{"formula": "K₂BaTe₂(100) surface", "sg": "Pnma", "xc": "r²SCAN+rVV10", "surface formation energy [J/m2]": 0.35}
{"formula": "Mg₃Au(202̄1) surface", "sg": "P6₃/mmc", "xc": "r2SCAN meta-GGA", "surface formation energy [J/m2]": 1.00}
{"formula": "NaMgF3", "sg": "Cmcm", "case": "(001) surface", "xc": "r2SCAN meta-GGA", "surface formation energy [J/m2]": 0.74}
{"formula": "Hf₂GaSb₃(111) surface", "sg": "P4̄m2", "xc": "r²SCAN+rVV10", "surface formation energy [J/m2]": 1.28}
{"formula": "AcNiGe₂(100) surface", "sg": "Pmmn", "case": "spin polarization neglected", "xc": "r2SCAN meta-GGA", "surface formation energy [J/m2]": 1.15}
{"formula": "CsPt₃Tl₅(0001) surface", "sg": "P6/mmm", "xc": "r2SCAN meta-GGA", "surface formation energy [J/m2]": 0.20}
{"formula": "cubic inverse perovskite Ca₃GeO(100) surface", "xc": "r2SCAN meta-GGA", "remark": "may be polar", "surface formation energy [J/m2]": 1.09}
{"formula": "LaPd3Ga2", "sg": "P6/mmm", "case": "(10-11) surface", "xc": "r2SCAN meta-GGA", "surface formation energy [J/m2]": 1.21}
{"formula": "MgCu₂(311) surface", "sg": "Fd3̄m", "xc": "r2SCAN meta-GGA", "surface formation energy [J/m2]": 1.41}
{"formula": "SrPt₂Ge₂(103) surface", "sg": "I4/mmm", "xc": "DFT (PBE)", "surface formation energy [J/m2]": 0.61}
{"formula": "Ti₂Fe₃OsSi₂(011̄2) surface", "sg": "R3m", "case": "spin polarization neglected", "xc": "r2SCAN meta-GGA", "remark": "may be polar", "surface formation energy [J/m2]": 3.29}
{"formula": "Cs₄Bi₅Te₁₀(0001) surface", "sg": "R3̄m", "xc": "r2SCAN meta-GGA", "surface formation energy [J/m2]": 0.11}
{"formula": "RbIr₂Ge₂(001) surface", "sg": "I4/mmm", "case": "alternative termination", "xc": "r2SCAN meta-GGA", "surface formation energy [J/m2]": 0.55}
{"formula": "LaSi2P2N7", "sg": "Pmn21", "case": "(010) surface", "xc": "r2SCAN meta-GGA", "surface formation energy [J/m2]": 1.77}
{"formula": "Ga5Te8", "sg": "P-42m", "case": "(001) surface", "xc": "r2SCAN meta-GGA", "surface formation energy [J/m2]": 0.04}
{"formula": "LaPdSb(101̄3) surface", "sg": "P6₃mc", "xc": "r²SCAN+rVV10", "surface formation energy [J/m2]": 1.26}
{"formula": "Li₂BaI₄(001) surface", "sg": "Pnma", "xc": "r²SCAN+rVV10", "surface formation energy [J/m2]": 0.20}
{"formula": "BaThO3", "sg": "Pnma", "case": "(100) surface", "xc": "r²SCAN+rVV10", "surface formation energy [J/m2]": 1.15}
{"formula": "CuHg₃Te₄(100) surface", "sg": "P4̄3m", "xc": "DFT (PBE)", "surface formation energy [J/m2]": 0.19}
{"formula": "PtIrCl₈(110) surface", "sg": "C222", "xc": "r²SCAN+rVV10", "remark": "may be polar", "surface formation energy [J/m2]": 0.36}
{"formula": "La₂OsZn(111) surface", "sg": "Fm3̄m", "xc": "r²SCAN+rVV10", "surface formation energy [J/m2]": 0.83}
{"formula": "NaCu2Se2", "sg": "I4/mmm", "case": "(001) surface, another cut", "xc": "DFT (PBE)", "surface formation energy [J/m2]": 0.29}
{"formula": "LiBaRh(112̄0) surface", "sg": "P6₃/mmc", "case": "alternative termination", "xc": "DFT (PBE)", "surface formation energy [J/m2]": 0.60}
{"formula": "Na₃TaBr₂F₆(112̄2) surface", "sg": "P3̄", "xc": "r²SCAN+rVV10", "remark": "perhaps lowered by a distortion", "surface formation energy [J/m2]": 0.29}
{"formula": "AcInGe", "sg": "P3m1", "case": "(10-12) surface", "xc": "r2SCAN meta-GGA", "surface formation energy [J/m2]": 0.91}
{"formula": "La₂Bi(112) surface", "sg": "I4/mmm", "xc": "DFT (PBE)", "surface formation energy [J/m2]": 0.67}
{"formula": "PtP2", "sg": "Pnnm", "case": "(101) surface", "xc": "r2SCAN meta-GGA", "surface formation energy [J/m2]": 1.29}
{"formula": "Pt₂CuGa(111) surface", "sg": "P4/mmm", "xc": "r2SCAN meta-GGA", "surface formation energy [J/m2]": 1.52}
{"formula": "Y₂Sn(101̄0) surface", "sg": "P6₃/mmc", "xc": "r2SCAN meta-GGA", "surface formation energy [J/m2]": 1.07}
{"formula": "molybdenum (Mo)", "sg": "Im3̄m", "case": "(110) slab", "experiment": "Mo (bcc, Im-3m): mean surface energy 2.2 J/m²", "xc": "DFT (PBE)", "surface formation energy [J/m2]": 2.83}
{"formula": "LiCuTa₂S₄(0001) surface", "sg": "R3̄m", "case": "alternative termination", "xc": "r2SCAN meta-GGA", "remark": "may be polar", "surface formation energy [J/m2]": 1.25}
{"formula": "tetragonal YC2", "sg": "I4/mmm", "case": "(110) surface", "xc": "DFT (PBE)", "surface formation energy [J/m2]": 0.64}